Crystal & System & Functional & Remark & Result \\
\hline
bare, unpassivated (100) TiN & surface Ti atom (bonded to 5 N, and to C of the adsorbate; level with the adsorbate-free surface's top heavy atom) beside intact adsorbed CF3, coverage 0.86 per nm² & RPBE ΔSCF on r²SCAN+rVV10 geometries & its lab check passed, but had no case like this; its calibration, in a metal, may not carry over & BE(Ti 2p3/2) relative to the Fermi edge with single-line experimental calibration 454.89 eV \\
pristine (001) facet of C54-type TiSi$_2$ & surface Ti atom (bonded to 8 Si, and to Cl of the adsorbate; 0.1 Å above the adsorbate-free surface's top heavy atom; one of 2 alike) beside intact adsorbed MoOCl4, coverage 0.64 per nm² & PBEsol ΔSCF on r²SCAN+rVV10 geometries & its lab check passed, but had no case like this; the thin slab distorts; the surface is metastable, as it has a lower form; partly dissociated, with a bond stretched by over 18%; its calibration, in a metal, may not carry over; at best metastable, as a reacted form is lower & BE(Ti 2p3/2) relative to the Fermi edge with single-line experimental calibration 453.97 eV \\
adsorbate-free Ti (0001) facet & surface Ti atom (bonded to H and 9 Ti; 0.1 Å below the adsorbate-free surface's top heavy atom; one of 2 alike) beside reacted SiMe3(NMe2) (split into C5H14NSi (on Ti) and H (on Ti)), coverage 0.84 per nm² & PBEsol ΔSCF on r²SCAN+rVV10 geometries & its lab check passed, but had no case like this; other products may be lower & BE(Ti 2p3/2) relative to the Fermi edge with single-line experimental calibration 453.67 eV; titanium 2p3/2 core-electron binding energy shift (ΔCEBE) from the same level in the substrate -0.06 eV \\
bare TiO$_2$ anatase (101) surface & surface Ti atom (bonded to 5 O, and to F of the adsorbate; 0.7 Å below the adsorbate-free surface's top heavy atom; one of 2 alike) beside intact adsorbed MoF6, coverage 0.86 per nm² & r²SCAN ΔSCF on r²SCAN+rVV10 geometries & its lab check passed, but had no case like this; its calibration, in a metal, may not carry over; at best metastable, as a reacted form is lower; less sure for a transition metal in a compound & Ti 2p3/2 core-level binding energy (CLBE, from the surface's pre-adsorption vacuum level, aligned to one measured peak) 463.42 eV \\